{"formula": "(111)-oriented MgIr2O4 surface", "sg": "Fd-3m", "xc": "r2SCAN meta-GGA", "remark": "may be polar", "surface formation energy [J/m²]": 1.82}
{"formula": "ScNb3O6", "sg": "P63/mcm", "xc": "HSE06 hybrid DFT", "V/N [Å³ per atom]": 11.7}
{"formula": "Ca2ZnFeSi4O12", "sg": "C2", "xc": "r2SCAN+U", "magnetic moment per atom [μB/atom]": 0.00}
{"formula": "β-AgI", "sg": "P63mc", "xc": "optB86b-vdW", "magnetic moment per atom [μB/atom]": 0.00}
{"formula": "(10-12)-oriented Mo2Si3As3SeS3 surface", "sg": "P-6", "xc": "r2SCAN+D4", "remark": "may be polar", "surface formation energy [J/m²]": 0.90}
{"formula": "tungsten oxytetrafluoride (WOF4)", "sg": "I4/m", "case": "(110)-oriented surface", "xc": "r2SCAN+U+rVV10", "surface formation energy [J/m²]": 0.09}
{"formula": "Sc2Si2O7", "sg": "P21/c", "xc": "r2SCAN meta-GGA", "magnetic moment per atom [μB/atom]": 0.00}
{"formula": "BeSiP2", "sg": "C222", "xc": "GW (G0W0 from r2SCAN)", "calculated energy band gap [eV]": 2.07}
{"formula": "NdCrOS2", "sg": "C2/m", "xc": "r2SCAN meta-GGA", "remark": "4f moments left out; the magnetic order is undecided", "magnetic moment per atom [μB/atom]": 0.60}
{"formula": "Mg2IrSn", "sg": "P4_2/mnm", "xc": "r2SCAN+rVV10", "V/N [Å³ per atom]": 21.3}
{"formula": "Hf2TiO3", "sg": "P-62m", "xc": "HSE06 hybrid DFT", "formation energy [eV/atom]": -2.61}
{"formula": "Ba7Ru8O24", "sg": "Pm-3m", "xc": "r2SCAN meta-GGA", "formation energy [eV/atom]": -1.90}
{"formula": "Hf2V3Si", "sg": "P6_3/mmc", "xc": "r2SCAN meta-GGA", "degree of current spin polarization (negative when minority-spin dominated) [%]": -4, "minimum plasma energy ħω_p over all directions [eV]": 1.57, "maximum directional plasma frequency ω_p,max [eV]": 1.69, "bulk resistivity times mean free path, ρ_0λ [10⁻¹⁶ Ω m²]": 35.3, "resistivity times electron mean free path along the axis where the product is smallest [10⁻¹⁶ Ω m²]": 33.1, "resistivity–mean free path product along the least favorable axis [10⁻¹⁶ Ω m²]": 36.5}
{"formula": "Ti3N2S2", "sg": "P-3m1", "xc": "r2SCAN meta-GGA", "magnetic moment per atom [μB/atom]": 0.00}
{"formula": "Hf4ReOsRh2", "sg": "P4/mmm", "xc": "r2SCAN meta-GGA", "magnetic moment per atom [μB/atom]": 0.00}
{"formula": "TlBa2NbO6", "sg": "R-3", "xc": "HSE06 hybrid DFT", "V/N [Å³ per atom]": 14.8}